| compound | space group | system | theory | remark | result |
|---|---|---|---|---|---|
| Sb2Te3 | - | recoiling Te atom, tetradymite structure, bonded to 6 Sb, 140-atom cell at 0 K, at r2SCAN+rVV10's lattice, kicked about 3° off [10-10], 36° from pointing at a bonded neighbour, on a line that passes 1.9 Å from the Sb atom 2.6 Å ahead, one trajectory after a recoil of 10.9 eV | r2SCAN molecular dynamics | - | potential energy increase ΔU with respect to the ideal lattice after 82.1 fs 5.70 eV; potential energy increase ΔU with respect to the ideal lattice after 118.16 fs 6.68 eV; potential energy increase ΔU with respect to the ideal lattice after 178.16 fs 8.26 eV; potential energy increase ΔU with respect to the ideal lattice after 260.66 fs 7.35 eV; potential energy increase ΔU with respect to the ideal lattice after 395.59 fs 4.65 eV; potential energy increase ΔU with respect to the ideal lattice after 590.59 fs 5.99 eV |
| the reaction Ti(CH3)Cl3* → Ti(CH2)Cl3* + H* on Si-terminated C54-TiSi2(111) precovered with 17.6 H per nm² | - | 1.36 nm² cell | optB88-vdW//rev-vdW-DF2 | the same calculation in rev-vdW-DF2 missed its lab check on clean surfaces' barriers; the surface itself rearranges; the layer rearranges into a higher form than its reference, and a lower one may exist; it may split as it lands; the layer has a lower arrangement that the search missed; the search may have missed a lower arrangement of the layer; may include a further rebuilding of the surface | activation energy from the adsorbed reactant 1.55 eV |
| InGaZnO4 | P2/m | tin at the gallium position next to antisite zinc on the gallium sublattice, Ga and Zn ordered in rows, charge +1, spin 1/2, about C1 symmetry, nucleus: Sn with 5 O at 1.97 to 2.06 Å, part of the defect, 4.03 Å from the atom with the most spin | HSE06 | - | atomic spin population (Voronoi partitioning) 0.000 electrons |
| a 5-layer stack of MoS2 in AbA CaC AcA CaC AcA stacking | - | sites lettered from the bottom, anions in capitals | rev-vdW-DF2 | not checked against measurements; this method probably binds layers somewhat too strongly | interlayer binding energy per unit area per interface 22.74 meV/Å^2 |
| hexagonal La2O3 | - | iron at the lanthanum position, net spin 4 μB at charge -1 and 3 μB at charge -2 | r²SCAN | it has rearranged away from the named sites; a real capture probably passes through an excited state; one vibration describes it poorly; the host also self-traps holes; from an extrapolated curve; such barriers missed their lab check, and real ones can be far lower | classical thermal barrier for hole capture from the 1D configuration-coordinate model, starting charge state -2 2.03 eV; Marcus barrier height for hole trapping at the defect with charge -2 0.80 eV |
| amorphous Ga-Zn mixed oxide with a molar Ga-to-Zn ratio of 1:2 | - | O atom (neighbours Ga at 1.82 Å (which has 4 O), Ga at 1.89 Å (4 O), Zn at 2.00 Å (4 O)), defect-free, quenched sample 5 | r2SCAN ΔSCF | not checked against measurements; a learned potential made the glass | O 1s XPS binding energy shift vs. the mean over O atoms in the defect-free film 0.27 eV |
| clean (-111)-oriented monoclinic ZrO2 surface | - | O atom (in CH3O; bonded to C, and to 2 Zr of the surface) of reacted SiMe3(OMe) (split into C3H9Si (on O) and CH3O (on Zr)), coverage 0.75 per nm² | r2SCAN ΔSCF on r2SCAN+rVV10 geometries | its lab check passed, but had no case like this; other products may be lower | O 1s BE (vs. E_vac of the adsorbate-free surface, one-point calibration to experiment) 535.97 eV; ΔEB(O 1s) relative to the substrate line 0.82 eV; O 1s initial-state shift vs. the substrate line 0.03 eV; O 1s XPS shift due to final-state effects, measured from the substrate's own peak 0.79 eV |
| a-SiOₓ (x = 1.75, Si40O70 model) | - | reaction Si-O + H2 → Si-H + H-O of one molecule with one Si-O bond, at one 1.65 Å bond picked for a low transition state, with the attacked Si bonded to 3 O and 1 Si, and the leaving O to 2 Si at an angle of 135° to the bond | transition-state theory on r2SCAN+rVV10 | not checked against measurements; the glass is a bond-switching model; no tunnelling or back reaction | log10 prefactor (s⁻¹, incl. ZPE term, 25 °C) 10.6; log10(k/s⁻¹) at 400 °C, with the molecule already next to the bond -4.7; log10 per-bond rate (s⁻¹, equilibrated with 1 bar of gas, 400 °C) -7.8; log10 prefactor (s⁻¹, incl. ZPE term, 400 °C) 10.4; log10(k/s⁻¹) at 900 °C, with the molecule already next to the bond 1.5; log10 per-bond rate (s⁻¹, equilibrated with 1 bar of gas, 900 °C) -1.6 |
| amorphous multicomponent oxide with In, Ga and Zn cations in a mole ratio of 2:1:3 | - | O atom (bonded to 1 In, 1 Ga and 2 Zn; 3.22 Å from the defect) at an O vacancy (charge 0; the missing O was bonded to 2 In and 1 Zn; nearest metals Zn at 1.3 Å, In at 2.1 Å, In at 2.2 Å, Ga at 2.9 Å and Ga at 3.0 Å) | LAK on r2SCAN geometries | such values missed their lab check; a learned potential made the glass | ¹⁷O quadrupole coupling C_Q (eQV_zz/h) 2.07 MHz |
| α-PdCl2 (110) surface | - | reaction Pd(PMe3)2* + 2 Cl* → Pd vacancy + PdCl2(PMe3)2(g) at a top Pd atom (originally bonded to 4 Cl), 1.55 nm² cell | r2SCAN+rVV10 | not checked against measurements; a state may be metastable | desorption energy (E_des) of the etch product 3.26 eV |
| an extra Ga atom in amorphous SiO2 of low density | - | Fermi level at mid-gap | HSE06 on r2SCAN geometries | not checked against measurements; the glass is a bond-switching model | energetically favored charge state 1 e |
| bare Al(111) surface | - | surface Al atom (bonded to 9 Al, and to Hf of the adsorbate; 0.1 Å above the adsorbate-free surface's top heavy atom; one of 2 alike) beside intact adsorbed Hf(NEtMe)4, coverage 0.69 per nm² | PBEsol ΔSCF on r2SCAN+rVV10 geometries | its lab check passed, but had no case like this | Al 2p3/2 binding energy (referenced to the Fermi level, calibrated to one measured line) 72.55 eV; ΔEB(Al 2p3/2) relative to the substrate line -0.10 eV |